Simulation summary

r2SCAN meta-GGA gives the PtIr2MgGe2(102) surface (Pnma, orthorhombic) an electron work function of 4.22 eV.
r2SCAN meta-GGA predicts that the (021) surface of Cu2Al (Cmcm) has an electron work function of 4.67 eV.
r2SCAN+rVV10 predicts that the La2PbSb2Te3(010) surface (Cmcm, orthorhombic) has an electron work function of 4.24 eV.
r2SCAN meta-GGA gives the (221) surface of ScNi3Cu2 (Cmmm) (no spin) an electron work function of 4.22 eV.
DFT (PBEsol) predicts that the WTa7Si16(10-10) surface (P3_121, trigonal) has an electron work function of 4.09 eV.
r2SCAN meta-GGA gives the ZnPt8(411) surface (I4/mmm, tetragonal) an electron work function of 5.42 eV.
r2SCAN meta-GGA predicts that the (100) surface of LaNi2As2 (P4/nmm) (no spin) has an electron work function of 3.91 eV.
r2SCAN meta-GGA gives the Ga2In3Rh4Li(100) surface (Cmmm, orthorhombic) an electron work function of 3.72 eV.
r2SCAN meta-GGA predicts that the TlBe4Cu4Ni(001) surface (P4/nmm, tetragonal) has an electron work function of 3.96 eV.
r2SCAN meta-GGA gives the PbPt(21-30) surface (P6_3/mmc, hexagonal) an electron work function of 4.29 eV.
r2SCAN meta-GGA predicts that the L12 AuCu3(221) surface has an electron work function of 4.69 eV.
r2SCAN meta-GGA gives the GaNiSc2(110) surface (Fm-3m, cubic) an electron work function of 3.64 eV.
r2SCAN meta-GGA predicts that the Ni20Mo3B6(311) surface (Fm-3m, cubic) (without spin polarization) has an electron work function of 4.96 eV.
r2SCAN meta-GGA gives the (011) surface of MnGa6 (P21/m) an electron work function of 4.26 eV.
r2SCAN meta-GGA gives the PbPd2Sm(210) surface (Fm-3m, cubic) an electron work function of 3.52 eV.
r2SCAN meta-GGA predicts that the FeB-type ZrGe(110) surface has an electron work function of 3.65 eV.
r2SCAN+D4 predicts that the Sb3SeS3(001) surface (P-1, triclinic) has an electron work function of 4.83 eV.
r2SCAN meta-GGA gives the TiSmGe(001) surface (P4/nmm, tetragonal) an electron work function of 2.67 eV.
DFT (PBEsol) gives the IrBaAs2(001) surface (Cmcm, orthorhombic) an electron work function of 3.45 eV.
r2SCAN+rVV10 predicts that the Mo3CsSe3(31-40) surface (P6_3/m, hexagonal) has an electron work function of 3.11 eV.
r2SCAN meta-GGA predicts that the CuNi2Ge3(11-21) surface (P6_3/mcm, hexagonal) has an electron work function of 4.53 eV.
r2SCAN meta-GGA predicts that the (310) surface of TiRe2FeAl2 (C2/m) has an electron work function of 4.62 eV.
r2SCAN meta-GGA gives the Pb3Pd5(010) surface (C2/c, monoclinic) an electron work function of 4.22 eV.
r2SCAN+rVV10 predicts that the In2YTe4(0001) surface (R-3m, rhombohedral) has an electron work function of 3.97 eV.
r2SCAN meta-GGA gives the Al2MgGe2(01-13) surface (P-3m1, trigonal) an electron work function of 4.38 eV.
r2SCAN meta-GGA gives the SnSc4CsO2Te2(10-10) surface (P-3m1, trigonal) an electron work function of 3.10 eV.
r2SCAN meta-GGA predicts that the GaNi2Mg(110) surface (Fm-3m, cubic) (without spin polarization) has an electron work function of 4.28 eV.
r2SCAN meta-GGA gives the (001) surface of WFeIr2 (Cmcm) an electron work function of 5.08 eV.
r2SCAN meta-GGA predicts that the (151) surface of Ni5Pd (Cmmm) has an electron work function of 4.61 eV.
r2SCAN meta-GGA gives the RuMoZr4C2N2(001) surface (Pmma, orthorhombic) an electron work function of 2.02 eV.
r2SCAN meta-GGA predicts that the Ir3Ni(11-20) surface (P6_3/mmc, hexagonal) has an electron work function of 5.07 eV.
r2SCAN+rVV10 predicts that the (110) surface of PdAlTe2 (I-42d) has an electron work function of 5.10 eV.